Computed values

| Crystal | Space group | Method | Result |
|---|---|---|---|
| SrGeVO₅ | C2/c, #15 | r2SCAN+U | stiffness matrix element C11 210 GPa; stiffness matrix element C12 72.0 GPa; stiffness matrix element C13 69.9 GPa; stiffness matrix element C22 275 GPa; stiffness matrix element C23 85.2 GPa; stiffness matrix element C33 260 GPa |
| ordered Mg₂In₂.₅Al₀.₅ | P4/m, #83 | DFT (r2SCAN) | stiffness matrix element C16 2.0 GPa |
| NbFe₂Ni₈ | C2/m, #12 | DFT (r2SCAN) | stiffness matrix element C11 329 GPa; stiffness matrix element C12 175 GPa; stiffness matrix element C13 117 GPa; stiffness matrix element C22 274 GPa; stiffness matrix element C23 170 GPa; stiffness matrix element C33 324 GPa |
| AuC₃NH₅Cl | P2₁/m, #11 | r2SCAN+rVV10 | stiffness matrix element C44 3.6 GPa; stiffness matrix element C55 10.6 GPa; stiffness matrix element C66 3.2 GPa; stiffness matrix element C15 -1.5 GPa; stiffness matrix element C25 1.1 GPa; stiffness matrix element C35 -5.7 GPa |